The reaction MoO2Cl2 → MoO2Cl* + Cl* at a full inhibitor layer of 1,3-dimethylimidazol-2-ylidene (bound by IMe → C5H7N2* + ½ H2; 2.6 per nm²), less one molecule per cell, on bare (110) face of molybdenum (surface cell area 1.54 nm²) was studied in rev-vdW-DF2//r2SCAN+rVV10 (remark: not checked against measurements; a structure isn't fully relaxed; from a constrained structure, not a true saddle; its electronic state is in doubt), where its transition-state energy relative to the separated reactants equals -3.87 eV and its activation barrier from the adsorbed state equals 0.89 eV. Within scalar-relativistic r2SCAN, a pair of neutral Tc and Pd atoms in vacuum (lowest-lying state found, unrestricted orbitals) is found to have an expectation value of S² at a separation of 2.2 Å of 8.90.